DFT results

compound, space group, case, theory, orientationally averaged effective hole mass (harmonic average) [m_e]
monoclinic iron sulfarsenide, "P21/c, #14", "under biaxial strain of +2% in the (100) plane, other dimensions fixed", DFT (LDA), 1.668